First-principles data

ordered Cs$_{0.5}$Rb$_{0.5}$F [P4/mmm] was studied in PBE+D3, where its CBM effective mass equals 0.44 m_0.

PbZnSSe [P3m1] was studied in DFT (PBE), where its CBM effective mass equals 0.42 m_0.

Within DFT (PBE), ScInAl$_2$O$_6$ [P$\bar{3}$m1] is found to have a CBM effective mass of 0.46 m_0.

Al$_2$InN$_3$ [P$\bar{3}$m1] (biaxially strained by -1% in the (0001) plane) was studied in DFT (PBE), where its CBM effective mass equals 0.36 m_0.

MgCdS2 [R3m] was studied in DFT (PBE), where its CBM effective mass equals 0.19 m_0.

Y$_2$O$_3$ [P2$_1$/m] (+1.5% equibiaxial strain in (010), other strain components zero) was studied in GLLB-SC, where its CBM effective mass equals 0.99 m_0.

CsCu$_2$F$_3$ [Cmcm] was studied in DFT (PBEsol), where its CBM effective mass equals 1.39 m_0.

Within GLLB-SC, ordered Sn$_{0.5}$Ge$_{0.5}$Bi$_2$Se$_4$ [C2/m] is found to have a CBM effective mass of 0.18 m_0.

WTeO6 [P4mm] was studied in revTPSS, where its CBM effective mass equals 0.31 m_0.

Within mBJ, CuCrO$_2$ [C2/m] (remark: doubtful: the k-points may have missed a band edge, or a crossing of bands) is found to have a CBM effective mass of 1.82 m_0.

HfSn$_3$S$_8$ [R$\bar{3}$m] was studied in DFT (PBEsol), where its CBM effective mass equals 0.42 m_0.

B1 TlCl was studied in AM05, where its CBM effective mass equals 0.33 m_0. Experiment gives TlCl (Pm-3m) an electron mass of 0.56 m_e (polaron mass, low temperature, cyclotron resonance).

Within DFT (PBEsol), ordered Mg$_{0.2}$Zn$_{0.8}$S$_{0.8}$Se$_{0.2}$ [R3m] (biaxially strained by -0.75% in the (10$\bar{1}$0) plane) is found to have a CBM effective mass of 0.17 m_0.

SbSeI [Pnma] (uniaxial [100] strain of -0.5%) was studied in PBE+D3(BJ), where its CBM effective mass equals 0.26 m_0.

HgZn3S2Se2 [Amm2] was studied in DFT (PBEsol), where its CBM effective mass equals 0.08 m_0.

scheelite ZrGeO$_4$ was studied in revPBE, where its CBM effective mass equals 0.77 m_0.

Within DFT (PBE), willemite-II Si$_3$N$_4$ [I$\bar{4}$3d] (remark: doubtful) is found to have a CBM effective mass of 0.82 m_0. Experiment gives Si3N4 (amorphous) an electron mass of 0.5 m_e (film, approximate value).

GeSc$_3$SbS$_7$ [P3m1] was studied in rVV10, where its CBM effective mass equals 1.43 m_0.

Cs$_2$SnICl$_5$ [I4mm] (biaxially strained by -1.5% in the (100) plane) was studied in DFT (PBE), where its CBM effective mass equals 0.54 m_0.

Within PBE+D3(BJ), zinc-blende InP [F-43m] (+2% uniaxial strain along [111]) is found to have a CBM effective mass of 0.04 m_0. In experiments on unstrained InP (zincblende, F-43m), the electron mass is 0.077 m_e (300 K).

Within DFT (PBEsol), Lu2BiAlO6 [I4/m] is found to have a CBM effective mass of 0.52 m_0.

SnPtS4 [C2/m] (+3% biaxial strain in the (001) plane, other dimensions held) was studied in GLLB-SC, where its CBM effective mass equals 0.47 m_0.

Within DFT (PBEsol), KNaTiO$_3$ [C2/c] (uniaxial [010] strain of -3%) (remark: doubtful) is found to have a CBM effective mass of 2.89 m_0.

Within DFT (PBE), ordered Na$_{0.5}$Li$_{0.5}$S [P3m1] (biaxially strained by +1.5% in the (0001) plane) is found to have a CBM effective mass of 0.52 m_0.